Formula & Symmetry & Case & Functional & Result \\
\hline
scandium gallium tantalum oxide (ScGaTa2O8) & No. 44 & - & DFT (PBE) & unit-cell parameter a 6.686 angstrom; b 6.753 angstrom; lattice parameter c 6.229 angstrom; density 7.139 g/cm3; average nearest-neighbour interatomic distance 1.987 angstrom; shortest Ta nearest-neighbour distance 1.935 angstrom \\
barium strontium tantalum oxide (BaSrTa2O6) & No. 38 & +1.6% uniaxial strain along [100] & DFT (PBE) & unit-cell parameter a 7.908 angstrom; b 3.191 angstrom; lattice parameter c 10.90 angstrom; density 8.247 g/cm3; average nearest-neighbour interatomic distance 2.193 angstrom; shortest O nearest-neighbour distance 2.039 angstrom \\